Computed values

r2SCAN run on wurtzite-structure ZnO with 41.7% of its cation sites occupied by Be, no applied stress, one SQS realization with cell contents Zn28Be20O48 (remark: the same calculation in r2SCAN+rVV10 missed its lab check) finished: electronic dielectric constant in the basal plane = 3.62, electronic dielectric constant along [0001] = 3.71
LDA run on wurtzite GaN with B on 16.7% of the cation sites, (0001) film at 0% biaxial strain, one quasi-random Ga40B8N48 cell (remark: the same calculation in r2SCAN+rVV10 missed its lab check) finished: electronic dielectric constant in the basal plane = 5.60, electronic dielectric constant along [0001] = 5.82
r²SCAN+rVV10 run on wurtzite-structure GaN with 16.7% of its cation sites occupied by Y, no applied stress, one SQS realization with cell contents Ga40Y8N48 (remark: this method missed its lab check) finished: electronic dielectric constant in the basal plane = 5.76, electronic dielectric constant along [0001] = 5.86
LDA run on wurtzite-structure ZnO with 25% of its cation sites occupied by Cd, no applied stress, one SQS realization with cell contents Zn36Cd12O48 (remark: the same calculation in r2SCAN+rVV10 missed its lab check; the gap is narrow, which makes responses unsure) finished: electronic dielectric constant in the basal plane = 6.52, electronic dielectric constant along [0001] = 6.30
r²SCAN+rVV10 run on columnar-ordered B-substituted wurtzite AlN (B on 8.33% of cation sites, filled columns parallel to the c axis), Al44B4N48 supercell, zero stress (remark: this method missed its lab check) finished: electronic dielectric constant in the basal plane = 4.26, electronic dielectric constant along [0001] = 4.45
r²SCAN+rVV10 run on wurtzite-structure GaN with 8.33% of its cation sites occupied by Sc, (0001) layer biaxially strained by +1%, one Ga44Sc4N48 quasirandom cell, no configurational averaging (remark: this method missed its lab check) finished: electronic dielectric constant in the basal plane = 5.56, electronic dielectric constant along [0001] = 5.67
r2SCAN run on Mg/Ti co-substituted wurtzite GaN with cation-site fractions of 16.7% Mg and 16.7% Ti, no applied stress, one SQS realization with cell contents Ga32Mg8Ti8N48 (remark: the same calculation in r2SCAN+rVV10 missed its lab check) finished: electronic dielectric constant in the basal plane = 5.77, electronic dielectric constant along [0001] = 6.00
r2SCAN run on wurtzite-structure AlN with 16.7% of its cation sites occupied by Y, (0001) layer biaxially strained by +1%, one Al40Y8N48 quasirandom cell, no configurational averaging (remark: the same calculation in r2SCAN+rVV10 missed its lab check) finished: electronic dielectric constant in the basal plane = 4.71, electronic dielectric constant along [0001] = 4.84
PBEsol run on wurtzite Al0.75Sc0.25N with B on 8.33% of the cation sites, stress-free, one quasi-random Al32Sc12B4N48 cell (remark: the same calculation in r2SCAN+rVV10 missed its lab check) finished: electronic dielectric constant in the basal plane = 5.34, electronic dielectric constant along [0001] = 5.58
LDA run on wurtzite-structure AlN with 50% of its cation sites occupied by Lu, no applied stress, one SQS realization with cell contents Al24Lu24N48 (remark: the same calculation in r2SCAN+rVV10 missed its lab check) finished: electronic dielectric constant in the basal plane = 5.81, electronic dielectric constant along [0001] = 6.14
HSE06 run on Be/Hf co-substituted wurtzite AlN with cation-site fractions of 16.7% Be and 16.7% Hf, no applied stress, one SQS realization with cell contents Al32Be8Hf8N48 (remark: the same calculation in r2SCAN+rVV10 missed its lab check) finished: electronic dielectric constant in the basal plane = 4.72, electronic dielectric constant along [0001] = 4.93
r²SCAN+rVV10 run on wurtzite GaN with Zn on 16.7% of the cation sites and Zr on 16.7% of the cation sites, (0001) film at -2% biaxial strain, one quasi-random Ga32Zn8Zr8N48 cell (remark: this method missed its lab check) finished: electronic dielectric constant in the basal plane = 6.05, electronic dielectric constant along [0001] = 6.30
r2SCAN run on wurtzite-structure GaN with 41.7% of its cation sites occupied by Lu, no applied stress, one SQS realization with cell contents Ga28Lu20N48 (remark: the same calculation in r2SCAN+rVV10 missed its lab check) finished: electronic dielectric constant in the basal plane = 5.85, electronic dielectric constant along [0001] = 5.99
LDA run on Ca/Zr co-substituted wurtzite GaN with cation-site fractions of 4.17% Ca and 4.17% Zr, no applied stress, one SQS realization with cell contents Ga44Ca2Zr2N48 (remark: the same calculation in r2SCAN+rVV10 missed its lab check) finished: electronic dielectric constant in the basal plane = 5.86, electronic dielectric constant along [0001] = 6.05
PBEsol run on wurtzite Al0.67Sc0.33N in which Be replaces 8.33% of the cations and O replaces 8.33% of the anions, no applied stress, one SQS realization with cell contents Al28Sc16Be4N44O4 (remark: the same calculation in r2SCAN+rVV10 missed its lab check) finished: electronic dielectric constant in the basal plane = 5.25, electronic dielectric constant along [0001] = 5.62
LDA run on Al0.75Sc0.25N (wurtzite), Si content 6.25% of cation sites, compensating cation vacancies 2.08% of cation sites, (0001) layer biaxially strained by +3%, one Al32Sc12Si3N48 quasirandom cell, no configurational averaging (remark: the same calculation in r2SCAN+rVV10 missed its lab check) finished: electronic dielectric constant in the basal plane = 5.24, electronic dielectric constant along [0001] = 5.56
r2SCAN run on wurtzite GaN with Mg on 8.33% of the cation sites and Zr on 8.33% of the cation sites, (0001) film at +2% biaxial strain, one quasi-random Ga40Mg4Zr4N48 cell (remark: the same calculation in r2SCAN+rVV10 missed its lab check) finished: electronic dielectric constant in the basal plane = 5.72, electronic dielectric constant along [0001] = 5.80
r²SCAN+rVV10 run on wurtzite-structure Zn0.67Mg0.33O with 4.17% of its cation sites occupied by Sr, no applied stress, one SQS realization with cell contents Zn30Mg16Sr2O48 (remark: this method missed its lab check) finished: electronic dielectric constant in the basal plane = 3.64, electronic dielectric constant along [0001] = 3.71
PBEsol run on wurtzite GaN, (0001) film at -1% biaxial strain (remark: the same calculation in r2SCAN+rVV10 missed its lab check) finished: electronic dielectric constant in the basal plane = 5.75, electronic dielectric constant along [0001] = 6.02
PBEsol run on wurtzite-structure AlN with 16.7% of its cation sites occupied by Sc, (0001) layer biaxially strained by -3%, one Al40Sc8N48 quasirandom cell, no configurational averaging (remark: the same calculation in r2SCAN+rVV10 missed its lab check) finished: electronic dielectric constant in the basal plane = 4.96, electronic dielectric constant along [0001] = 5.22
HSE06 run on Ca/Si co-substituted wurtzite Al0.75Sc0.25N with cation-site fractions of 4.17% Ca and 4.17% Si, no applied stress, one SQS realization with cell contents Al32Sc12Si2Ca2N48 (remark: the same calculation in r2SCAN+rVV10 missed its lab check) finished: electronic dielectric constant in the basal plane = 4.64, electronic dielectric constant along [0001] = 4.83
LDA run on wurtzite AlN with 25% B on the cation sublattice, the B atoms occupying only every other basal plane, Al36B12N48 supercell, zero stress (remark: the same calculation in r2SCAN+rVV10 missed its lab check) finished: electronic dielectric constant in the basal plane = 4.71, electronic dielectric constant along [0001] = 4.83
LDA run on wurtzite-structure GaN with 16.7% of its cation sites occupied by Lu, (0001) layer biaxially strained by 0%, one Ga40Lu8N48 quasirandom cell, no configurational averaging (remark: the same calculation in r2SCAN+rVV10 missed its lab check) finished: electronic dielectric constant in the basal plane = 5.99, electronic dielectric constant along [0001] = 6.14
PBEsol run on wurtzite AlN with Ca on 16.7% of the cation sites and Ti on 16.7% of the cation sites, (0001) film at +3% biaxial strain, one quasi-random Al32Ca8Ti8N48 cell (remark: the same calculation in r2SCAN+rVV10 missed its lab check) finished: electronic dielectric constant in the basal plane = 5.75, electronic dielectric constant along [0001] = 6.05
r²SCAN+rVV10 run on wurtzite GaN with Be on 16.7% of the cation sites and Zr on 16.7% of the cation sites, stress-free, one quasi-random Ga32Be8Zr8N48 cell (remark: this method missed its lab check) finished: electronic dielectric constant in the basal plane = 5.92, electronic dielectric constant along [0001] = 6.06
r²SCAN+rVV10 run on wurtzite ZnO, (0001) film at -3% biaxial strain (remark: this method missed its lab check) finished: electronic dielectric constant in the basal plane = 4.36, electronic dielectric constant along [0001] = 4.60
r²SCAN+rVV10 run on Zn/Si co-substituted wurtzite AlN with cation-site fractions of 4.17% Zn and 4.17% Si, no applied stress, one SQS realization with cell contents Al44Zn2Si2N48 (remark: this method missed its lab check) finished: electronic dielectric constant in the basal plane = 4.25, electronic dielectric constant along [0001] = 4.45
r2SCAN run on Mg/Si co-substituted wurtzite AlN with cation-site fractions of 8.33% Mg and 8.33% Si, (0001) layer biaxially strained by -2%, one Al40Mg4Si4N48 quasirandom cell, no configurational averaging (remark: the same calculation in r2SCAN+rVV10 missed its lab check) finished: electronic dielectric constant in the basal plane = 4.15, electronic dielectric constant along [0001] = 4.40
r²SCAN+rVV10 run on wurtzite GaN with As on 8.33% of the anion sites, stress-free, Ga48N44As4 cell (remark: this method missed its lab check) finished: electronic dielectric constant in the basal plane = 6.01, electronic dielectric constant along [0001] = 6.36
r2SCAN run on wurtzite-structure Al0.75Sc0.25N with 8.33% of its cation sites occupied by B, (0001) layer biaxially strained by +1%, one Al32Sc12B4N48 quasirandom cell, no configurational averaging (remark: the same calculation in r2SCAN+rVV10 missed its lab check) finished: electronic dielectric constant in the basal plane = 4.88, electronic dielectric constant along [0001] = 5.08
LDA run on wurtzite-structure ZnO with 8.33% of its cation sites occupied by Mg, no applied stress, one SQS realization with cell contents Zn44Mg4O48 (remark: the same calculation in r2SCAN+rVV10 missed its lab check) finished: electronic dielectric constant in the basal plane = 4.70, electronic dielectric constant along [0001] = 4.78
LDA run on Al0.67Sc0.33N (wurtzite), Ge content 18.8% of cation sites, compensating cation vacancies 6.25% of cation sites, no applied stress, one SQS realization with cell contents Al20Sc16Ge9N48 (remark: the same calculation in r2SCAN+rVV10 missed its lab check) finished: electronic dielectric constant in the basal plane = 5.71, electronic dielectric constant along [0001] = 5.93